r2SCAN gives Si in place of Ru at the Σ = 7 (321) symmetric tilt grain boundary (tilt axis [-111]) in CsCl-type RuAl (solute replacing Ru at 1.4 Å from the GB plane, coverage of 1 atom per 1.00 nm²) (remark: not checked against measurements) an energy of the segregated solute minus that of the solute on a substitutional site in bulk RuAl of -1.03 eV.